formula	case	method	remark	ΔE_rxn (separated reactants → product) [eV]
bare (001) face of silicon in its (2×1) phase	reaction NH3(g) → NH2* + H* (dissociative adsorption) at facing atoms of two dimer rows (bare Si and bare Si), simulation box cross-sectional area: 2.36 nm2	RPBE//r2SCAN+rVV10	not checked against measurements; the path was followed in a higher electronic state	-1.38